{"compound": "gas-phase dissociative electron attachment e⁻ + Nb(NtBu)H2 → NbH2⁻ + NtBu", "method": "CCSD(T)//ωB97X-D3(BJ)", "remark": "not checked against measurements; some of this molecule's thresholds have a large triples correction", "thermodynamic threshold (T = 0 K) [eV]": 5.00}
{"compound": "diamond cubic Si", "space_group": "Fd-3m, cubic", "system": "B–Li complex (B_Si–Li_i), charge-state-specific ground-state geometry", "method": "hybrid DFT (HSE06)", "defect relaxation volume for q = 0 [Å3]": -11.7, "slope of the defect formation energy versus biaxial strain in the (001) plane (tensile positive) for charge state 0 [meV/%]": 90, "dE_f/dε for uniaxial stress ∥ [110] (ε > 0 in tension, q = 0, min. over orientations) [meV/%]": 35, "strain sensitivity of the defect formation energy under [110] uniaxial tensile stress, signed maximum over orientations (q = 0) [meV/%]": 50}
{"compound": "Mo-site W paired with a neighbouring Te vacancy in free-standing ML 2H-MoTe2", "method": "r²SCAN+rVV10", "remark": "a lower bound, as the guest's own compounds aren't counted; not checked against measurements", "formation energy of the neutral defect under Mo-rich conditions, with μ_W referenced to bcc W [eV]": 2.88, "formation energy of the neutral defect under Te-rich conditions, with μ_W referenced to bcc W [eV]": 2.55}
{"compound": "rhombohedral ZnInGaO4", "space_group": "R3m, rhombohedral", "system": "O vacancy, ordered cell, site: O, coordination: 3 Ga + 1 Zn, defect charge: 0, directional avg.", "method": "r²SCAN + T-matrix and Boltzmann transport", "remark": "this method missed its lab check; the real, disordered material conducts heat much less well; a lower structure may have been missed; this charge state may not be the stable one", "lattice thermal conductivity κL (300 K, 1e17 defects/cm³) [W/(m·K)]": 24.8, "lattice thermal conductivity κL (300 K, 1e18 defects/cm³) [W/(m·K)]": 24.7, "lattice thermal conductivity at room temperature for a defect concentration of 1 × 10¹⁹ cm⁻³ [W/(m·K)]": 24.2, "κL at room temperature with 1 × 10²⁰ defects/cm³ [W/(m·K)]": 21.2, "kL (300 K, defect conc. 1e21 cm⁻³) [W/(m·K)]": 13.5}
{"compound": "α-cristobalite SiO2(101) with 4.9 single Si-OH groups per nm²", "system": "reaction Ge-O-H* + Hf(NMe2)4 → Ge-O-Hf(NMe2)3* + HNMe2 (next cycle's ligand exchange; following O-H* + GeCl4 → O-GeCl3* + HCl and then O-GeCl3* + H2O → O-GeCl2(OH)* + HCl and then O-GeCl2(OH)* + H2O → O-GeCl(OH)2* + HCl and then O-GeCl(OH)2* + H2O → O-Ge(OH)3* + HCl; the grafted Ge is bonded to one O of the surface), surface supercell of 1.63 nm²", "method": "r²SCAN+rVV10", "remark": "this method missed its lab check on barriers; a barrierless path may exist; a lower path may exist; includes a rearrangement after desorption", "overall activation energy, largest rise from any state to a later one, with desorption included [eV]": 0.26}
{"compound": "c-In2O3", "system": "N in an interstitial position (N_i), charge +3, atom: In with 6 O at 2.08 to 2.43 Å, 2.8 Å from the defect", "method": "r²SCAN ΔSCF", "remark": "such values missed their lab check, which had only other elements", "ΔEB(In 3d) relative to the same site in the perfect lattice [eV]": 1.33, "In 3d core-level binding energy shift relative to the average over In sites in the perfect crystal [eV]": 1.29, "initial-state contribution to the In 3d core-level shift relative to the same site in the perfect crystal [eV]": 1.37, "final-state term of the In 3d CLS (referenced to the equivalent site in the defect-free bulk) [eV]": -0.04}
{"compound": "LaLuO3 in its ilmenite form", "system": "sp. gr. R-3, zero applied stress", "method": "r²SCAN+rVV10", "remark": "not checked against measurements; the ilmenite-type cell's phonons weren't tested", "smallest unit cell dimension [Å]": 5.849, "second-longest lattice constant [Å]": 5.849, "largest unit cell length [Å]": 15.344, "volume per formula unit [Å3]": 75.76, "Δr_max from ideal atomic positions [Å]": 0.12}
{"compound": "clean ruthenium (0001) surface", "system": "RuO4 adsorbed on a full inhibitor layer of acetic acid (bound by AcOH → C2H3O2* + ½ H2; 7.6 per nm²), less one molecule per cell,, supercell area of 1.57 nm²", "method": "optB88-vdW//r²SCAN+rVV10", "remark": "not checked against measurements; its electronic state is in doubt", "adsorption energy for molecular (undissociated) adsorption, negative if favorable [eV]": -3.59}
{"compound": "polar o-ZrO2 with 3.12% of the cations replaced by Sr and 1.56% of the O sites left vacant as compensation", "system": "in-plane lattice fixed to the polar phase's (111) plane at +3% biaxial strain, most stable orientation of this phase, one Zr31SrO63 special quasirandom structure", "method": "r²SCAN+rVV10", "remark": "not checked against measurements", "total energy difference with respect to the Pca2_1 ferroelectric film [meV per formula unit]": 0.0}
{"compound": "tetragonal Pt2CuIn", "space_group": "P4/mmm, tetragonal", "system": "r2SCAN-optimized geometry", "method": "PBEsol + Boltzmann transport with a constant mean free path", "remark": "the same calculation in r2SCAN missed its lab check", "apparent carrier conc. n_Hall at 295 K (from magnitude of avg. RH) [×10²² cm⁻³]": 1.62, "carrier Hall mobility normalised to a mean free path of 1 nm at 295 K [cm² V⁻¹ s⁻¹]": 2.44}
{"compound": "amorphous SnO2 with one added Cu atom", "system": "εF = Eg/2, referenced to the VBM", "method": "PBEsol on r²SCAN geometries", "remark": "not checked against measurements; a learned potential made the glass", "charge state with the lowest formation energy [e]": 2}
{"compound": "TS(NiCl2 + Si2H6 → Ni(SiH3)Cl + SiH3Cl, gas-phase silylation)", "system": "triplet pathway", "method": "ωB97X-V", "spin density summed over the first reactant's atoms": 1.67}
{"compound": "monoclinic (P21/c) ZrO2 with Al on 6.25% and Ge on 3.12% of cation sites and compensating vacancies on 1.56% of O sites", "system": "zero stress, one Zr29Al2GeO63 special quasirandom structure (SQS)", "method": "HSE06 on r²SCAN+rVV10 geometries", "remark": "not checked against measurements; the polar phase is strongly distorted", "relative energy with respect to the ferroelectric Pca2_1 phase [meV per formula unit]": -46.9}
{"compound": "P21/c monoclinic phase of ZrO2 with Ge dopants occupying 18.8% of cation sites", "system": "zero stress, one Zr26Ge6O64 special quasirandom structure (SQS)", "method": "DFT-PBEsol", "remark": "not checked against measurements; the monoclinic phase is strongly distorted", "average high-frequency dielectric constant ε∞": 5.20}
{"compound": "wurtzite ZnO", "system": "(0001) film at -1% biaxial strain, uniform polarization reversal through the layered hexagonal structure", "method": "DFT-PBEsol", "remark": "the same calculation in r2SCAN+rVV10 missed its lab check; real films switch at far lower fields", "intrinsic coercive field from max. dE/dP along the path, forward switching [MV/cm]": 33.7, "intrinsic coercive field from the maximum slope of the switching path, backward [MV/cm]": 33.7}
{"compound": "C5H5N(aq)", "system": "singlet; ligand, in any protonation state: pyridine", "method": "ωB97M-V/SMD//B3LYP-D4 with 12 explicit outer waters", "average net IAO charge on all outer waters combined [e]": -0.12}
{"compound": "slab of hexagonal wurtzite AlN(0001) in contact on both sides with the (0001) surface of short-circuited zirconium electrodes", "system": "8 cation planes thick, hcp Zr strained to fit the film, single domain", "method": "PBEsol in Quantum ESPRESSO on r²SCAN+rVV10 geometries", "remark": "the same calculation in HSE06 missed its lab check; an electrode reconstructed; an interface reacted", "electron injection barrier at the electrode from which the polarization points away [eV]": 1.77, "Schottky barrier for electrons ΦBn (P toward the contact) [eV]": 2.23, "p-type Schottky barrier with polarisation pointing away from the interface [eV]": 2.45, "Φp (P pointing toward the interface) [eV]": 1.99}
{"compound": "the gas-phase dissociative electron attachment e⁻ + AlCl(PH3) → Al(PH3)⁻ + Cl", "method": "ωB97M-V//ωB97X-D3(BJ)", "remark": "not checked against measurements", "thermodynamic threshold (T = 0 K) [eV]": 4.83}
{"compound": "4H-SiC:Sn (P63mc, [Sn] = 3.0×10²¹ cm⁻³, 6.25% of C sites)", "system": "neutral dopants periodically arranged on hexagonal sites (4 Si neighbors, symmetry 3m), undoped lattice constants from r2SCAN, SOC omitted", "method": "DFT (r2SCAN)", "remark": "not checked against measurements; another form is close in energy, and other methods may prefer it; the doped cell is a semimetal", "calculated mean energy of the lowest Sn p level in the gap (above the valence band edge) [eV]": 1.35, "calculated bottom of the lowest Sn p level in the gap (above the valence band edge) [eV]": 0.72, "calculated top of the lowest Sn p level in the gap (above the valence band edge) [eV]": 2.01, "filling of the lowest Sn p level in the gap [%]": 100, "share on Sn of the lowest Sn p level in the gap [%]": 36}
{"compound": "Ir(CH2CHCH2)(CO)3/HCOOH thermal ALD process for Ir on Ir(211)", "system": "doses: 10 Pa for 2 s then 100 Pa for 10 s, with 5 s purges", "method": "a mean-field microkinetic model on rev-vdW-DF2 (worse than guessing on published processes)", "remark": "this model missed its lab check; every site acts as a step edge in the model; the precursor already loosens a ligand as it lands; the model has no sink for the precursor's carbon, so any that stays limits growth; by-products leave only because the model's crowding weakens their binding; unlimited, CVD-like growth from an endless supply of gas, with solid C favoured", "net Ir deposition per ALD cycle at 300 °C [atoms/nm²]": 22, "net Ir deposition per ALD cycle at 400 °C [atoms/nm²]": 190}
{"compound": "O–Sn pair (neutral atoms, isolated)", "system": "lowest-energy state found, separate α and β spatial orbitals", "method": "scalar-relativistic r²SCAN", "spin-squared expectation value ⟨S²⟩ at 0.2 Å": 2.01, "spin-squared expectation value ⟨S²⟩ at 0.25 Å": 2.01, "spin-squared expectation value ⟨S²⟩ at 0.3 Å": 2.01, "spin-squared expectation value ⟨S²⟩ at 0.35 Å": 2.01, "spin-squared expectation value ⟨S²⟩ at 0.4 Å": 2.01, "spin-squared expectation value ⟨S²⟩ at 0.45 Å": 2.02}
{"compound": "alpha-BeO", "system": "B dopant on a Be site (B_Be), defect charge -1, B in a relaxed off-site position, scattering by free carriers excluded, 1e20 defects per cm³, mean over crystal directions", "method": "HSE06 (partly with r²SCAN force constants) + T-matrix and Boltzmann transport", "remark": "the same calculation in r2SCAN missed its lab check on dopants that give free carriers; the defect's scattering is probably a little low", "κL (300 K, boundary MFP 20 nm) [W/(m·K)]": 40.3, "κL (300 K, boundary MFP 100 nm) [W/(m·K)]": 77.2, "κL (300 K, boundary MFP 1000 nm) [W/(m·K)]": 113}
{"compound": "B-doped wurtzite AlN (8.33% of cations replaced), dopants in full columns along [0001]", "system": "variable-cell relaxation to zero stress, Al44B4N48 supercell", "method": "DFT (r2SCAN)", "longitudinal wave velocity along the c axis at constant electric displacement [km/s]": 11.24}
{"compound": "SiH3OCH(CH3)2* on Si-terminated C54-TiSi2(111)", "method": "rev-vdW-DF2", "remark": "this method missed its lab check on binding energies", "adsorption free energy in the harmonic approximation at 200 °C and 10 Pa [eV]": 0.62, "adsorption free energy in the harmonic approximation at 300 °C and 10 Pa [eV]": 0.89, "adsorption free energy in the harmonic approximation at 400 °C and 10 Pa [eV]": 1.15}
{"compound": "cubic CoSi2", "space_group": "Fm-3m, cubic", "system": "at stoichiometry", "method": "r²SCAN + transition-state theory with r²SCAN vibrations", "remark": "this method missed its lab check on diffusion in compounds; a lower path may exist", "local Arrhenius slope at 300 °C, as an activation energy, of the net-transport (not tracer) diffusivity of Si [eV]": 3.83, "diffusion activation volume of Si, net mass transport rather than tracer [atomic volumes]": 0.44}
{"compound": "crystalline germanium (Fd-3m) doped to 1.4×10²¹ cm⁻³ with substitutional phosphorus (3.12 atomic percent)", "system": "neutral dopants in a periodic supercell, undoped r2SCAN lattice parameters, without SOC, CBM taken at L", "method": "LAK on r²SCAN geometries", "remark": "not checked against measurements", "ΔEV on doping (host-core aligned) [eV]": -0.127, "fraction of spectral weight preserved at the valence band edge [%]": 97, "projection of the VBM state onto P [%]": 2.3, "host-core-aligned shift of the conduction band minimum (CBM) with doping [eV]": -0.170, "Bloch character retained by the conduction band edge [%]": 95, "P contribution to the conduction band minimum [%]": 4.5}
{"compound": "OH⁻-induced rupture of the Si–Cl bond of Si(OH)3-Cl in aqueous media", "system": "extra explicit H2O: 3, etchant: 1 mol/L, pathway: direct, no adduct", "method": "PBE0-D3(BJ)/SMD//B3LYP-D4", "remark": "this method missed its lab check; the change with temperature is unreliable", "log₁₀(k_TST/s⁻¹) per bond (80 °C, [etchant] = 1 M)": 6.2}
{"compound": "bare W(110)", "system": "reaction [C4H7O]* + Mo(CO)6 → [C4H7O]Mo(CO)5* + CO at a full inhibitor layer of butanal (bound by butanal → C4H7O* + ½ H2; 4.0 per nm²), 1.48 nm² cell", "method": "rev-vdW-DF2//r²SCAN+rVV10", "remark": "not checked against measurements; the separated products may be too high", "E(separated products) − E(separated reactants) [eV]": 1.59}
{"compound": "ZnO:Sn (P63mc, [Sn] = 1.2×10²¹ cm⁻³, 2.78% of Zn sites)", "system": "neutral dopants in a periodic supercell, undoped r2SCAN lattice parameters, without SOC", "method": "DFT (r2SCAN)", "remark": "not checked against measurements", "ΔEV on doping (host-core aligned) [eV]": -0.011, "fraction of spectral weight preserved at the valence band edge [%]": 93, "projection of the VBM state onto Sn [%]": 0.1}
{"compound": "fluorine adatom on the clean NiAl (110) surface", "system": "at an adsorbate coverage of 1.08 per square nanometre", "method": "r²SCAN+rVV10", "remark": "this method missed its lab check", "E_slab+ads − E_slab − E_ads,free [eV]": -4.66, "ΔE_ads relative to ½ F2(g) [eV]": -3.79}
{"compound": "wurtzite AlN with Mg on 8.33% of the cation sites and Zr on 8.33% of the cation sites", "system": "(0001) film at +3% biaxial strain, one quasi-random Al40Mg4Zr4N48 cell", "method": "r²SCAN+rVV10", "remark": "this method missed its lab check", "kt^2 [%]": 24.5}
{"compound": "amorphous 1:1:2 indium-gallium-zinc oxide", "system": "O atom (bonded to 2 In and 2 Zn; 2.74 Å from the defect) at an O vacancy (charge +2; the missing O was bonded to 2 Ga and 1 Zn; nearest metals Ga at 1.7 Å, Zn at 1.9 Å, Ga at 1.9 Å, Zn at 3.3 Å and In at 3.3 Å)", "method": "HSE06 on r²SCAN geometries", "remark": "such values missed their lab check; a learned potential made the glass; the structure isn't a minimum in HSE06; includes a lasting rearrangement of the glass", "C_Q (e²qQ/h) of ¹⁷O [MHz]": -1.66}